We ran DFT (r2SCAN) on Ca3Mg2Cu2P4 in P-3m1 and found that its rms vibrational amplitude of calcium along a single axis at T = 298 K is 0.090 Å, its rms vibrational amplitude of magnesium along a single axis at T = 298 K is 0.089 Å, its rms vibrational amplitude of copper along a single axis at T = 298 K is 0.093 Å and its rms vibrational amplitude of phosphorus along a single axis at T = 298 K is 0.082 Å. When MnGeSe4 in No. 10 is calculated with r²SCAN+rVV10, the rms vibrational amplitude of manganese along a single axis at T = 298 K is 0.097 Å, the rms vibrational amplitude of germanium along a single axis at T = 298 K is 0.108 Å and the rms vibrational amplitude of selenium along a single axis at T = 298 K is 0.103 Å. We ran DFT (r2SCAN) on Y6Al2O in No. 225 and found that its rms vibrational amplitude of yttrium along a single axis at T = 298 K is 0.102 Å, its rms vibrational amplitude of aluminum along a single axis at T = 298 K is 0.101 Å and its rms vibrational amplitude of oxygen along a single axis at T = 298 K is 0.093 Å. When Sr4N2Se in Cmcm is calculated with DFT (r2SCAN), the rms vibrational amplitude of strontium along a single axis at T = 298 K is 0.104 Å, the rms vibrational amplitude of nitrogen along a single axis at T = 298 K is 0.115 Å and the rms vibrational amplitude of selenium along a single axis at T = 298 K is 0.107 Å. When Ba5OSe4 in No. 79 is calculated with r²SCAN+rVV10, the rms vibrational amplitude of barium along a single axis at T = 298 K is 0.123 Å, the rms vibrational amplitude of oxygen along a single axis at T = 298 K is 0.193 Å and the rms vibrational amplitude of selenium along a single axis at T = 298 K is 0.110 Å. We ran r²SCAN+U on CaNiF6 in No. 148 and found that its rms vibrational amplitude of calcium along a single axis at T = 298 K is 0.134 Å, its rms vibrational amplitude of nickel along a single axis at T = 298 K is 0.106 Å and its rms vibrational amplitude of fluorine along a single axis at T = 298 K is 0.159 Å. When NaLiTe in No. 62 is calculated with r²SCAN+rVV10, the rms vibrational amplitude of sodium along a single axis at T = 298 K is 0.153 Å, the rms vibrational amplitude of lithium along a single axis at T = 298 K is 0.146 Å and the rms vibrational amplitude of tellurium along a single axis at T = 298 K is 0.115 Å. When Ca4HoO(BO3)3 in No. 8 is calculated with DFT (r2SCAN), the rms vibrational amplitude of calcium along a single axis at T = 298 K is 0.096 Å, the rms vibrational amplitude of holmium along a single axis at T = 298 K is 0.080 Å, the rms vibrational amplitude of boron along a single axis at T = 298 K is 0.082 Å and the rms vibrational amplitude of oxygen along a single axis at T = 298 K is 0.109 Å. When BaSe3 in P-421m is calculated with r²SCAN+rVV10, the rms vibrational amplitude of barium along a single axis at T = 298 K is 0.117 Å and the rms vibrational amplitude of selenium along a single axis at T = 298 K is 0.113 Å. When γ-Bi2MoO6 is calculated with DFT (r2SCAN), the rms vibrational amplitude of bismuth along a single axis at T = 298 K is 0.086 Å, the rms vibrational amplitude of molybdenum along a single axis at T = 298 K is 0.069 Å and the rms vibrational amplitude of oxygen along a single axis at T = 298 K is 0.102 Å. When KMnPO3F3 in No. 14 is calculated with r²SCAN+U, the rms vibrational amplitude of potassium along a single axis at T = 298 K is 0.134 Å, the rms vibrational amplitude of manganese along a single axis at T = 298 K is 0.088 Å, the rms vibrational amplitude of phosphorus along a single axis at T = 298 K is 0.087 Å, the rms vibrational amplitude of oxygen along a single axis at T = 298 K is 0.114 Å and the rms vibrational amplitude of fluorine along a single axis at T = 298 K is 0.123 Å. We ran r²SCAN+U on BiNiIrO6 in P42nm and found that its rms vibrational amplitude of bismuth along a single axis at T = 298 K is 0.059 Å, its rms vibrational amplitude of nickel along a single axis at T = 298 K is 0.064 Å, its rms vibrational amplitude of iridium along a single axis at T = 298 K is 0.051 Å and its rms vibrational amplitude of oxygen along a single axis at T = 298 K is 0.080 Å. We ran r²SCAN+U on BaBi3Fe3TiO12 in No. 146 and found that its rms vibrational amplitude of barium along a single axis at T = 298 K is 0.075 Å, its rms vibrational amplitude of bismuth along a single axis at T = 298 K is 0.087 Å, its rms vibrational amplitude of iron along a single axis at T = 298 K is 0.073 Å, its rms vibrational amplitude of titanium along a single axis at T = 298 K is 0.067 Å and its rms vibrational amplitude of oxygen along a single axis at T = 298 K is 0.089 Å. We ran r²SCAN+rVV10 on Al2Se2S in No. 44 and found that its rms vibrational amplitude of aluminum along a single axis at T = 298 K is 0.101 Å, its rms vibrational amplitude of selenium along a single axis at T = 298 K is 0.099 Å and its rms vibrational amplitude of sulfur along a single axis at T = 298 K is 0.115 Å. When ordered Mg0.5Zn0.5Te0.5Se0.5 in No. 160 is calculated with r²SCAN+rVV10, the rms vibrational amplitude of magnesium along a single axis at T = 298 K is 0.125 Å, the rms vibrational amplitude of zinc along a single axis at T = 298 K is 0.126 Å, the rms vibrational amplitude of tellurium along a single axis at T = 298 K is 0.110 Å and the rms vibrational amplitude of selenium along a single axis at T = 298 K is 0.114 Å. We ran DFT (r2SCAN) on MnP-type iron arsenide in No. 62 and found that its rms vibrational amplitude of iron along a single axis at T = 298 K is 0.067 Å and its rms vibrational amplitude of arsenic along a single axis at T = 298 K is 0.064 Å.